Calculated properties

Compound	System	Functional	Remark	E$_{B}$(Cl 2p3/2) − E$_{B}$(Cl 2p3/2, Cl bonded to Si in SiHCl$_{3}$ gas) [eV]	Cl 2p3/2 BE shift, initial-state part (reference: Cl bonded to Si in gas-phase SiHCl$_{3}$) [eV]	Final-state effect on the Cl 2p3/2 core-electron binding energy shift from Cl bonded to Si in gaseous SiHCl$_{3}$ [eV]
hydroxylated α-Al2O3(0001), with 15.3 bridging OH per nm²	Cl atom (in ClHSi; bonded to Si) of the adsorbed product of the step O-H* + O-SiHCl2* → (O)2SiHCl* + HCl (earlier: SiHCl3 binds at O-H and loses Cl as HCl), coverage 0.73 per nm²	r2SCAN ΔSCF on r2SCAN+rVV10 geometries	not checked against measurements; the product may have lower forms	-3.07	-2.13	-0.94